Calculated properties

According to r2SCAN, V2Ni3PtSi6 (Fmm2, orthorhombic) has a ρ_calc of 6.358 g/cc, an avg. NN distance r_NN of 2.354 angstrom, a lattice parameter a of 7.708 angstrom, a unit cell dimension b of 7.780 angstrom, a c-axis length of 11.18 angstrom and an average distance from Ni to its 8 nearest neighbors of 2.359 angstrom.